CuPt-ordered GaAlAs<sub>2</sub>, neutral As vacancy (next to 1 Al and 3 Ga), 28-atom cell | DFT (PBE) | average nearest-neighbor outward relaxation at the defect site -0.207 Å | largest displacement of a host atom 0.383 Å